DFT results

amorphous In-Zn oxide (In:Zn = 1:5), H atom (of a hydroxyl; nearest O at 0.979 and 2.02 Å; its O has Zn at 2.04 Å (which has 4 O), Zn at 2.05 Å (4 O), In at 2.14 Å (5 O)) at interstitial H (charge +1; as a hydroxyl; nearest metals In at 2.5 Å, Zn at 2.5 Å, Zn at 2.6 Å, Zn at 2.8 Å and Zn at 2.8 Å) / r2SCAN (remark: such values missed their lab check, which had only other elements; a learned potential made the glass; includes a lasting rearrangement of the glass) / ²H quadrupole coupling constant C_Q: 0.252 MHz / quadrupole asymmetry parameter η: 0.06
amorphous oxide with a metal composition of In:Ga:Zn = 10:1:1, H atom (neighbours Ga at 1.64 Å (which has 3 O), In at 2.30 Å (5 O); nearest O at 2.83 and 2.85 Å) at an O vacancy holding one H (charge +1; as H on metal; the missing O was bonded to 3 In and 1 Ga; nearest metals Ga at 1.9 Å, In at 2.3 Å, In at 2.5 Å, In at 2.8 Å and In at 3.5 Å) / LAK on r2SCAN geometries (remark: such values missed their lab check, which had only other elements; a learned potential made the glass) / ²H quadrupole coupling constant C_Q: 0.061 MHz / quadrupole asymmetry parameter η: 0.17
non-crystalline Ga-Zn oxide of metal composition Ga:Zn = 1:5, H atom (neighbours Ga at 1.61 Å (which has 3 O), Zn at 1.78 Å (4 O); nearest O at 2.60 and 2.65 Å) at an O vacancy holding one H (charge +1; as H on metal; the missing O was bonded to 1 Ga and 3 Zn; nearest metals Zn at 1.9 Å, Ga at 2.0 Å, Zn at 2.0 Å, Zn at 2.4 Å and Zn at 3.1 Å) / LAK on r2SCAN geometries (remark: such values missed their lab check, which had only other elements; a learned potential made the glass) / ²H quadrupole coupling constant C_Q: 0.074 MHz / quadrupole asymmetry parameter η: 0.32
amorphous oxide with a metal composition of In:Ga:Zn = 1:4:1, H atom (of a hydroxyl; nearest O at 0.969 and 2.36 Å; its O has Ga at 2.02 Å (which has 5 O), In at 2.17 Å (6 O), Zn at 2.23 Å (4 O)) at interstitial H (charge -1; as a hydroxyl; nearest metals Ga at 2.5 Å, Zn at 2.7 Å, In at 2.7 Å, Ga at 3.0 Å and In at 3.0 Å) / HSE06 on r2SCAN geometries (remark: such values missed their lab check, which had only other elements; a learned potential made the glass; it may ionize in a larger cell; metals trap two of the electrons, and in HSE06 such forms are almost never as stable as charge +1; includes a lasting rearrangement of the glass) / ²H quadrupole coupling constant C_Q: 0.290 MHz / quadrupole asymmetry parameter η: 0.01
amorphous oxide with a metal composition of In:Ga:Zn = 2:1:2, H atom (neighbours In at 1.83 Å (which has 4 O), In at 2.03 Å (5 O); nearest O at 2.48 and 2.51 Å) at interstitial H (charge -1; as H on metal; nearest metals In at 1.8 Å, In at 2.0 Å, Zn at 2.4 Å, Zn at 2.7 Å and In at 3.2 Å) / HSE06 on r2SCAN geometries (remark: such values missed their lab check, which had only other elements; a learned potential made the glass; usually not the lowest form at this charge) / ²H quadrupole coupling constant C_Q: 0.042 MHz / quadrupole asymmetry parameter η: 0.71
amorphous oxide with a metal composition of In:Ga:Zn = 5:1:6, H atom (neighbours Ga at 1.58 Å (which has 3 O); nearest O at 2.69 and 2.69 Å) at an O vacancy holding one H (charge +1; as H on metal; the missing O was bonded to 2 In and 1 Ga; nearest metals Ga at 1.8 Å, In at 2.5 Å, In at 2.5 Å, Zn at 3.2 Å and In at 3.6 Å) / LAK on r2SCAN geometries (remark: such values missed their lab check, which had only other elements; a learned potential made the glass) / ²H quadrupole coupling constant C_Q: 0.074 MHz / quadrupole asymmetry parameter η: 0.15
amorphous In-Ga-Zn oxide (In:Ga:Zn = 3:2:1), H atom (neighbours In at 1.79 Å (which has 4 O); nearest O at 2.65 and 2.85 Å) at an O vacancy holding one H (charge -1; as H on metal; the missing O was bonded to 2 In, 1 Ga and 1 Zn; nearest metals Ga at 2.1 Å, In at 2.1 Å, Zn at 2.5 Å, In at 2.5 Å and In at 3.6 Å) / HSE06 on r2SCAN geometries (remark: such values missed their lab check, which had only other elements; a learned potential made the glass; metals trap two of the electrons, and in HSE06 such forms are almost never as stable as charge +1; includes a lasting rearrangement of the glass) / ²H quadrupole coupling constant C_Q: 0.055 MHz / quadrupole asymmetry parameter η: 0.03
amorphous oxide with a metal composition of In:Ga:Zn = 4:1:1, H atom (neighbours In at 1.98 Å (which has 4 O), In at 2.01 Å (4 O), In at 2.12 Å (4 O); nearest O at 2.39 and 2.67 Å) at an O vacancy holding one H (charge -1; as H on metal; the missing O was bonded to 4 In; nearest metals In at 1.8 Å, In at 2.1 Å, In at 2.5 Å, In at 2.5 Å and Ga at 3.4 Å) / r2SCAN (remark: such values missed their lab check, which had only other elements; a learned potential made the glass; it may ionize in a larger cell; metals trap two of the electrons, and in HSE06 such forms are almost never as stable as charge +1) / ²H quadrupole coupling constant C_Q: -0.034 MHz / quadrupole asymmetry parameter η: 0.44
amorphous In-Zn oxide (In:Zn = 5:1), H atom (neighbours Zn at 1.74 Å (which has 3 O), In at 2.17 Å (4 O), In at 2.36 Å (5 O); nearest O at 2.69 and 2.69 Å) at interstitial H (charge -1; as H on metal; nearest metals Zn at 1.7 Å, In at 2.2 Å, In at 2.4 Å, Zn at 3.1 Å and In at 3.1 Å) / HSE06 on r2SCAN geometries (remark: such values missed their lab check, which had only other elements; a learned potential made the glass; usually not the lowest form at this charge; includes a lasting rearrangement of the glass) / ²H quadrupole coupling constant C_Q: 0.030 MHz / quadrupole asymmetry parameter η: 0.50
non-crystalline In-Zn oxide of metal composition In:Zn = 2:1, H atom (neighbours In at 1.89 Å (which has 4 O), In at 2.08 Å (5 O); nearest O at 2.67 and 2.85 Å) at an O vacancy holding one H (charge +1; as H on metal; the missing O was bonded to 3 In and 1 Zn; nearest metals In at 2.0 Å, Zn at 2.2 Å, In at 2.2 Å, In at 2.7 Å and Zn at 3.3 Å) / LAK on r2SCAN geometries (remark: such values missed their lab check, which had only other elements; a learned potential made the glass) / ²H quadrupole coupling constant C_Q: 0.043 MHz / quadrupole asymmetry parameter η: 0.46
non-crystalline Ga-Zn oxide of metal composition Ga:Zn = 5:1, H atom (of a hydroxyl; nearest O at 0.968 and 2.27 Å; its O has Ga at 1.93 Å (which has 5 O), Ga at 2.11 Å (4 O)) at interstitial H (charge -1; as a hydroxyl; nearest metals Ga at 2.4 Å, Ga at 2.6 Å, Zn at 2.7 Å, Ga at 3.0 Å and Ga at 3.2 Å) / LAK on r2SCAN geometries (remark: such values missed their lab check, which had only other elements; a learned potential made the glass; metals trap two of the electrons; includes a lasting rearrangement of the glass) / ²H quadrupole coupling constant C_Q: 0.292 MHz / quadrupole asymmetry parameter η: 0.09
amorphous oxide with a metal composition of In:Ga:Zn = 1:1:4, H atom (neighbours Zn at 1.64 Å (which has 2 O), Zn at 1.71 Å (4 O); nearest O at 2.57 and 2.82 Å) at an O vacancy with one H 2.9 Å away (charge -1; as H on metal; the missing O was bonded to 4 Zn; the metals nearest to the vacant site are Zn at 1.1 Å, Zn at 1.6 Å, Zn at 2.2 Å, Zn at 3.2 Å and Zn at 3.3 Å) / HSE06 on r2SCAN geometries (remark: such values missed their lab check, which had only other elements; a learned potential made the glass; metals trap two of the electrons, and in HSE06 such forms are almost never as stable as charge +1; includes a lasting rearrangement of the glass) / ²H quadrupole coupling constant C_Q: 0.068 MHz / quadrupole asymmetry parameter η: 0.40
non-crystalline Ga-Zn oxide of metal composition Ga:Zn = 1:1, H atom (neighbours Ga at 1.59 Å (which has 4 O), Zn at 1.81 Å (3 O); nearest O at 2.74 and 2.75 Å; H at 2.20 Å) at an O vacancy holding two H (charge 0; as two H on metals; the missing O was bonded to 2 Ga and 1 Zn; nearest metals Ga at 1.8 Å, Ga at 2.1 Å, Zn at 2.1 Å, Ga at 3.5 Å and Zn at 3.7 Å) / LAK on r2SCAN geometries (remark: such values missed their lab check, which had only other elements; a learned potential made the glass) / ²H quadrupole coupling constant C_Q: 0.100 MHz / quadrupole asymmetry parameter η: 0.05
amorphous oxide with a metal composition of In:Ga:Zn = 2:1:1, H atom (neighbours Zn at 1.85 Å (which has 4 O), Ga at 1.87 Å (4 O), In at 1.97 Å (4 O); nearest O at 2.46 and 2.58 Å) at an O vacancy holding two H (charge 0; as two H on metals; the missing O was bonded to 1 In, 2 Ga and 1 Zn; nearest metals Ga at 1.7 Å, Zn at 1.8 Å, In at 2.2 Å, Ga at 3.1 Å and In at 3.7 Å) / LAK on r2SCAN geometries (remark: such values missed their lab check, which had only other elements; a learned potential made the glass) / ²H quadrupole coupling constant C_Q: -0.033 MHz / quadrupole asymmetry parameter η: 0.67
non-crystalline In-Ga oxide of metal composition In:Ga = 1:2, H atom (neighbours Ga at 1.54 Å (which has 4 O), In at 2.12 Å (4 O); nearest O at 2.13 and 2.60 Å) at an O vacancy with two H 3.5 and 4.1 Å away (charge 0; as two H on metals; the missing O was bonded to 1 In and 2 Ga; the metals nearest to the vacant site are Ga at 2.0 Å, In at 2.0 Å, Ga at 2.3 Å, In at 3.0 Å and In at 3.5 Å) / LAK on r2SCAN geometries (remark: such values missed their lab check, which had only other elements; a learned potential made the glass) / ²H quadrupole coupling constant C_Q: 0.087 MHz / quadrupole asymmetry parameter η: 0.17
non-crystalline Ga-Zn oxide of metal composition Ga:Zn = 2:1, H atom (neighbours Ga at 1.68 Å (which has 4 O), Zn at 1.71 Å (3 O); nearest O at 2.60 and 2.63 Å) at an O vacancy holding one H (charge +1; as H on metal; the missing O was bonded to 2 Ga and 1 Zn; nearest metals Ga at 1.7 Å, Zn at 1.8 Å, Ga at 3.0 Å, Zn at 3.3 Å and Ga at 3.5 Å) / HSE06 on r2SCAN geometries (remark: such values missed their lab check, which had only other elements; a learned potential made the glass) / ²H quadrupole coupling constant C_Q: 0.076 MHz / quadrupole asymmetry parameter η: 0.24